Simulation summary

[MS2] RuTaAs (space group F-43m), fixed VRuAs cell: theoretical bandgap energy = 0.49 eV
[HISS] Au2SiS3 (space group Cmc21), fixed Ag2SiS3 cell: theoretical bandgap energy = 2.49 eV
[DFT-LDA] Al2C3 (space group C2/m): average DOS within approximately ±0.2 eV of the Fermi level = 0.218 states/eV per atom
[HSE06+D3(BJ)] Ti2PtS3Se3 (space group P3m1) (remark: without LO-TO splitting): highest optical phonon frequency at Γ = 387 1/cm
[r2SCAN+SOC] Hf3Nb3Pd2 (space group Immm): mean atomic volume = 18.6 Å³ per atom
[MS0] Cd2NF (space group I41/amd): average DOS within approximately ±0.2 eV of the Fermi level = 0.088 states/eV per atom
[optB88-vdW] ZnHgCd2S4 (space group Pmm2): theoretical bandgap energy = 0.63 eV
[DFT (PBEsol)] GaSi2Ge (space group R3m): ρ(300 K) = 21.3 μΩ-cm
[HSE06 hybrid DFT] AlNi2Ti (space group P63/mmc) (remark: doubtful: it includes the strain energy of another functional's geometry): ΔE_f = -0.56 eV/atom
[r2SCAN+D3(BJ)] Li2TeIBr5 (space group Cm), uniaxially strained by -1% along [100] (remark: without LO-TO splitting): highest optical phonon frequency at Γ = 273 1/cm
[r2SCAN meta-GGA] AlSc2C MAX phase: ΔE_f = -0.57 eV/atom
[DFT (PBEsol)] InSc8 (space group I4/mmm): mean atomic volume = 23.2 Å³ per atom
[PBEsol+D3(BJ)] BeCu2GeSe4 (space group I-4) (remark: doubtful: it includes the strain energy of another functional's geometry): ΔE_f = -0.30 eV/atom
[HSE06 hybrid DFT] TaVN (space group P-3m1): average DOS within approximately ±0.2 eV of the Fermi level = 0.449 states/eV per atom
[PET-MAD-S 1.6 (machine-learned potential)] CdMg3SSeTe2 (space group Cm) (remark: without LO-TO splitting): highest optical phonon frequency at Γ = 314 1/cm
[DFT (PBEsol)] rhombohedral TiBaO3, ε_biax = +3% in the (10-10) plane: E(ε) − E(0) = 13.58 meV/atom, average in-plane stress (σ_xx + σ_yy)/2 (tensile > 0) = 5.461 GPa
[SevenNet-l3i5 (machine-learned potential)] Hg2Cd2SeS2Te (space group Pm), uniaxially strained by +1% along [010]: softest optical mode frequency at q = 0 (negative if unstable) = 18.49 1/cm
[HSE06+D3(BJ)] GeSe2 (space group R-3m), fixed HfSe2 cell (remark: without LO-TO splitting): highest optical phonon frequency at Γ = 291 1/cm
[r2SCAN+rVV10] Zr2PtS3Se3 (space group P3m1): ΔE_f = -1.30 eV/atom
[r2SCAN0+SOC] InAgAt4 (space group I-4), ε_biax = -1.6% in the (001) plane: theoretical direct gap E_g,dir = 2.014 eV
[MACE-MPA-0 (machine-learned potential)] TaB (space group Cmcm) (remark: without LO-TO splitting): highest optical phonon frequency at Γ = 570 1/cm
[revTPSS] Cu2SiS2Te (space group Imm2): m_e* = 0.29 m_0
[PET-OMat-S+D3(BJ) (machine-learned potential)] NbAlO4 (space group I-4m2) (remark: without LO-TO splitting): highest optical phonon frequency at Γ = 701 1/cm
[DFT (PBEsol)] ZrNi2Al (space group P63/mmc): softest optical mode frequency at q = 0 (negative if unstable) = 122.6 1/cm, ρ_ab (phonon-limited, 300 K) = 20.64 μΩ-cm, phonon-limited electrical resistivity ρ_c at 300 K = 24.77 μΩ-cm, e-ph coupling constant = 0.444, electron MFP at 300 K = 5.024 nm
[DFT (PBEsol)] InScY (space group P4/nmm): ρ(300 K) = 150.8 μΩ-cm
[BLYP] SnTl2HgI4 (space group C2/m) (remark: doubtful: it relaxed to a cell whose proportions differ from the given one's by over 8%): directionally averaged hole effective mass (harmonic mean) = 1.347 m_0
[HSE06 hybrid DFT] Ga3InAu4Hf4 (space group P-43m): ΔE_f = -0.53 eV/atom
[SCAN] Pd2Pt (space group P-3m1), ε_biax = +1% in the (0001) plane: theoretical bandgap energy = 0.00 eV
[EAM (force field)] L11 PdPt: mean atomic volume = 14.7 Å³ per atom
[TM] MgPd2Zn (space group Cmmm): mean atomic volume = 14.5 Å³ per atom
[HSE06+D3] ZrS3 (space group P21/m), uniaxially strained by +1% along [100]: theoretical direct gap E_g,dir = 2.017 eV, E(ε) − E(0) = 0.563 meV/atom, uniaxial normal stress (compression negative) = 0.969 GPa; vs observed: unstrained ZrS3 (ZrSe3 type, P21/m): smallest direct gap = 2.57 eV (single crystal, E perpendicular to b, optical absorption)
[PET-OMat-S (machine-learned potential)] Ce2N2Te (space group P-3m1): single-crystal elastic constant C44 = 55.55 GPa, isotropic Poisson ratio (VRH) = 0.281, polycrystalline longitudinal sound velocity = 4.620 km s⁻¹, isotropic aggregate V_S = 2.550 km s⁻¹, Θ_D (elastic) = 309.4 K